## α-cristobalite SiO2(101) with 4.9 single silanols per nm², band of the Hf-Cl stretch of Cl bonded to Hf (one mode per cell) at the reacting site after the step B-O-H* + HfCl4 → B-O-HfCl3* + HCl (earlier: BCl3 binds at O-H and loses Cl as HCl, then H2O replaces the grafted group's Cl with OH, releasing HCl (twice)), 1.6 nm² cell
PBEsol results
remark: not checked against measurements; the product may have lower forms; less sure, as it couples to atoms that were held
infrared intensity (per cell, field normal to the surface): 1.6 km/mol